Calculated properties

[DFT (PBEsol)] TaSi2C3 [P63mc]: bulk modulus = 214 GPa
[r2SCAN+D3(BJ)] YGa3N4 [I-42m], using the InGa3N4 cell parameters: lowest optical phonon at the zone centre (negative if imaginary) = 171.0 cm⁻¹, mean electronic relative permittivity = 5.910, long-wavelength refractive index (mean over directions) = 2.431, birefringence (extraordinary less ordinary index) = 0.011
[DFT (r2SCAN)] ordered RbNa0.5Li0.5ZnO2 [Cm]: energy of formation = -1.55 eV/atom
[DFT (PBEsol)] CaAuZn2Sn [I4mm]: lowest optical phonon at the zone centre (negative if imaginary) = 46.37 cm⁻¹
[MACE-MPA-0 (machine-learned potential)] MgPd2Ga [P63/mmc]: elastic constant C44 = 28.70 GPa, Poisson's ratio (Hill average) = 0.342, longitudinal speed of sound in a polycrystal = 4.197 km/s, transverse speed of sound in a polycrystal = 2.055 km/s, elastic Debye temperature = 266.3 K
[DFT (PBEsol)] Sc3Au2Pt [P4/mmm]: theoretical band gap = 0.00 eV
[B3LYP] Cu2CdSiTe3Se [Cm]: theoretical smallest direct gap = 1.512 eV
[DFT (PBEsol)] La6InSn3 [Pmm2] (remark: doubtful): density of states within about 0.2 eV of the Fermi level = 1.100 states/eV per atom